In2O3 (Ia-3) with Se on 2.08% of the O sites (9.5×10²⁰ cm⁻³), periodic array of neutral dopants, at the undoped r2SCAN lattice, no spin-orbit coupling | r2SCAN (remark: not checked against measurements) | energy of the lowest VBM-derived level in the doped crystal relative to the undoped VBM: -0.068 eV | spectral weight carried by the lowest component of the split valence band maximum: 24 % | energy of the second-lowest VBM-derived level in the doped crystal relative to the undoped VBM: 0.004 eV | Bloch spectral weight of the second level of the split VBM in order of increasing energy: 62 %